1. triclinic scandium(III) sulfide (P-1, triclinic), bromine atom occupying a sulfur lattice site (site 2 of 6), 1 in 24: DFT-HSE06 calculated maximum bandgap in the neighbourhood of the Fermi energy 2.200 eV, calculated HOMO-LUMO gap 0.000 eV [experiment: undoped Sc2S3 (Fddd): band gap = 2.8 eV]
2. hexagonal Cu3Sn (P63/mmc, hexagonal), cobalt atom occupying a tin lattice site, 1 in 6: DFT-PBEsol (remark: doubtful) substitution energy 1.27 eV
3. tetragonal SrAuZnSi2(100) surface (I-4m2, tetragonal), 4.3 Å film: DFT-r2SCAN γ_surf 0.95 J m⁻²
4. InGa6As3Sb4 (Imm2), neutral Sb vacancy (site 1 of 4), 28-atom cell: MS-PBEl calculated HOMO-LUMO gap 0.000 eV
5. monoclinic ordered Cs0.625Na0.375Te (Cm, monoclinic): vdW-DF-cx (remark: doubtful: it includes the strain energy of another functional's geometry) formation energy -0.92 eV per atom
6. orthorhombic ordered Sn0.25Si0.25Ge0.5(010) surface (Pmc21, orthorhombic), 14.2 Å film, hydrogen-capped: DFT-r2SCAN CBM depth below vacuum 3.78 eV
7. orthorhombic V3Cr(010) surface (Immm, orthorhombic), 6.2 Å film: PET-OMat-S (machine-learned potential) γ_surf 2.64 J m⁻²
8. trigonal PtTiNb2S8 (P3m1, trigonal), hafnium atom occupying a niobium lattice site (site 2 of 2), 1 in 8: rVV10 substitution energy -1.40 eV
9. Ga5Al3P8 (Pmm2): HISS calculated maximum bandgap in the neighbourhood of the Fermi energy 2.457 eV, calculated HOMO-LUMO gap 2.457 eV
10. Zr3NbAl2C2 (P3m1), (11-20) surface, 8.1 Å film: DFT-HSE06 WF 2.90 eV
11. orthorhombic NbRhP (Pnma, orthorhombic): DFT-HSE06 electronic density of states near the Fermi level (within about 0.4 eV) 0.449 states/eV per atom
12. trigonal GST-147: DFT (LDA) calculated maximum bandgap in the neighbourhood of the Fermi energy 0.220 eV, calculated HOMO-LUMO gap 0.220 eV [experiment: GeSb4Te7 (amorphous): optical gap = 0.5 eV (film, optical transmission)]
13. tetragonal Ti4Ru5Sn (P4/mmm, tetragonal): HISS calculated band gap 0.00 eV
14. triclinic Fe2Pd5 (P-1, triclinic): TASK electronic density of states near the Fermi level (within about 0.4 eV) 0.586 states/eV per atom, spin polarization near EF -60.58 %, maximum spin magnetic moment on a single atom 3.585 μB
15. orthorhombic copper germanium sulfide (Imm2, orthorhombic), lead atom occupying a germanium lattice site, 1 in 5: DFT-HSE06 electronic density of states near the Fermi level (within about 0.4 eV) 0.144 states/eV per atom
16. tetragonal Ti2FePt2CuAl2 (P-4m2, tetragonal), neutral titanium antisite on the aluminum site, 32-atom cell, from the pure elements: DFT-PBEsol ΔEf 0.88 eV
17. rhombohedral Ba2Pd6GeAs(11-20) surface (R-3m, rhombohedral), 6.7 Å film: DFT-PBEsol WF 3.96 eV
18. hexagonal silver aluminate (P63/mmc, hexagonal), lithium atom occupying a silver lattice site, 1 in 8: DFT-HSE06 calculated maximum bandgap in the neighbourhood of the Fermi energy 3.117 eV, calculated HOMO-LUMO gap 3.117 eV [experiment: undoped AgAlO2 (orthorhombic β, Pna21): band gap = 2.95 eV]
19. monoclinic ordered In0.6Al0.4P (C2, monoclinic): DFT-PBEsol longitudinal sound speed in the polycrystalline material 5.624 km s⁻¹, polycrystalline transverse sound velocity 3.075 km s⁻¹, Debye temperature from elastic constants 358.0 K
20. orthorhombic GaBNP (Pmc21, orthorhombic), silicon atom occupying a boron lattice site, 1 in 8: DFT-PBEsol substitution energy 0.40 eV
21. In2AlSb3 (Cmc21), (010) surface, 9.1 Å film: HISS (remark: doubtful) electronic density of states near the Fermi level (within about 0.2 eV) 0.333 states/eV per atom
22. monoclinic In2Ga6AsSb7 (Cm, monoclinic), neutral antimony monovacancy (site 1 of 7), 48-atom cell, from the pure elements: optB86b-vdW (remark: doubtful: it includes the strain energy of another functional's geometry) ΔEf 2.38 eV
23. monoclinic Mg5Ag6Al (C2/m, monoclinic): DFT-r2SCAN electronic density of states near the Fermi level (within about 0.4 eV) 0.254 states/eV per atom
24. Ba2AuGa3Al4 (P-4m2): DFT-r2SCAN electronic density of states near the Fermi level (within about 0.4 eV) 0.339 states/eV per atom